Computed values

| formula | symmetry | case | functional | remark | result |
|---|---|---|---|---|---|
| AlCu3 | Pmmn | ideal stoichiometry, b axis longer than a axis | PBEsol + transition-state theory with r2SCAN vibrations | the same calculation in r2SCAN missed its lab check on diffusion in compounds; leaves out a mechanism that could be faster; a lower path may exist | Arrhenius activation energy of the c-axis mass-transport diffusion coefficient of complete formula units (not a tracer coefficient) at 300 °C 2.29 eV; log10 Dc of whole formula units (Dc in cm²/s, net transport along c, not tracer) at 100 °C -31.9; log10 Dc of whole formula units (Dc in cm²/s, net transport along c, not tracer) at 300 °C -21.0; log10 Dc of whole formula units (Dc in cm²/s, net transport along c, not tracer) at 400 °C -18.0 |
| Ir–acac bond cleavage on Ir(111) (Ir(acac)(CO)* → Ir(CO)* + acac*) | - | acac: acetylacetonate | harmonic transition-state theory on RPBE//rev-vdW-DF2 | the saddle has no imaginary mode on a rigid slab | base-10 logarithm of the forward reaction rate constant in s⁻¹ at 200 °C -0.5; base-10 logarithm of the forward reaction rate constant in s⁻¹ at 300 °C 1.7; base-10 logarithm of the forward reaction rate constant in s⁻¹ at 400 °C 3.3; log10(k_rev/s⁻¹) at 300 °C, per site at unit coverages 9.8 |
| B2 GaRu | - | - | RPBE | not checked against measurements | (ħω_p)² 51.9 eV² |
| amorphous Si3N4 with 4.3×10¹⁴ cm⁻² NH2 and 4.3×10¹⁴ cm⁻² NH | - | reaction N-H* + Ru(tmm)(CO)3 → N-Ru(CO)3(tmm·H)* (Ru(tmm)(CO)3 = tricarbonyl(trimethylenemethane)ruthenium) at a full inhibitor layer of 2,2,6,6-tetramethyl-3,5-heptanedione (enol) (bound by Hthd + NH2* → C11H19O2* + NH3; 1.7 per nm²), supercell area of 1.16 nm² | optB88-vdW//r2SCAN+rVV10 | not checked against measurements; from a constrained structure, not a true saddle; its edge-sharing tetrahedra may be unusually reactive; one patch of a glass that a learned potential made; the slab has a lower form | ΔETS (vs. separated reactants) 3.70 eV; transition-state energy relative to the adsorbed state 4.39 eV; transition-state energy difference between the inhibited and uninhibited surfaces (inhibited − uninhibited, each at its best site) 3.57 eV |
| gas-phase reaction Al(CH3CH(CH2)CH3)2(CH2CHCH2) → AlH(CH3CH(CH2)CH3)(CH2CHCH2) + CH3C(CH2)CH3 | - | - | transition-state theory on r2SCAN-D4//PBE0-D3(BJ) with Lindemann falloff | the same calculation in ωB97M-V missed its lab check on main-group rates; a bond opens before this saddle, over an unknown barrier | lg(k_upper / s⁻¹) at 300 °C, 100 Pa of N2 3.8 |
| monoclinic (P21/c) ZrO2 with Gd on 3.12% of the cation sites and Nb on 3.12% of the cation sites | - | stress-free, one quasi-random Zr30GdNbO64 cell | r2SCAN+rVV10 | not checked against measurements | shortest pseudocubic lattice parameter 5.132 angstrom; bpc (apc ≤ bpc ≤ cpc) 5.239 angstrom; largest of the three pseudocubic cell lengths 5.288 angstrom |
| single Cl vacancy in a freestanding BiOCl monolayer | - | - | r2SCAN+rVV10 | - | lowest-energy charge state for a mid-gap Fermi level 1 e |
| vacuum-separated HfO2 (211) slab containing 5 cation planes and constructed from the antipolar orthorhombic structure (space group Pbca) | - | ε∥ = +3% (biaxial), both faces clean, (hkl) in the 10.0 × 5.2 × 5.0 Å setting | one-shot HSE06 on r2SCAN+rVV10 orbitals and geometries | not checked against measurements; the k-mesh can miss a band edge | higher of the two faces' vacuum levels minus the valence band edge energy 7.72 eV; surface ionization potential on the side where the vacuum level lies lower 7.01 eV; EA (higher-vacuum-level surface) 2.55 eV; EA (lower-vacuum-level face) 1.84 eV; calculated E_gap (counting any surface states) 5.17 eV |